| compound | space group | functional | result |
|---|---|---|---|
| Ba2CuF14Fe2Mg | C2/c, #15 | r2SCAN+U | mean atoms-in-molecules (AIM) basin volume for Ba 22.9 Å^3; mean atoms-in-molecules (AIM) basin volume for Cu 9.0 Å^3; mean atoms-in-molecules (AIM) basin volume for Mg 5.1 Å^3; mean atoms-in-molecules (AIM) basin volume for Fe 7.2 Å^3; mean atoms-in-molecules (AIM) basin volume for F 13.4 Å^3 |
| Al2Ca3Ni2 | Pbcm, #57 | r2SCAN | mean atoms-in-molecules (AIM) basin volume for Ca 15.4 Å^3; mean atoms-in-molecules (AIM) basin volume for Ni 28.5 Å^3; mean atoms-in-molecules (AIM) basin volume for Al 24.8 Å^3 |
| Hg5Re2O10 | P21/c | r2SCAN+rVV10 | mean atoms-in-molecules (AIM) basin volume for Hg 23.5 Å^3; mean atoms-in-molecules (AIM) basin volume for Re 11.2 Å^3; mean atoms-in-molecules (AIM) basin volume for O 15.0 Å^3 |
| In2Se2SrTe2 | Cccm, #66 | r2SCAN+rVV10 | mean atoms-in-molecules (AIM) basin volume for Sr 21.1 Å^3; mean atoms-in-molecules (AIM) basin volume for In 20.6 Å^3; mean atoms-in-molecules (AIM) basin volume for Te 43.1 Å^3; mean atoms-in-molecules (AIM) basin volume for Se 37.8 Å^3 |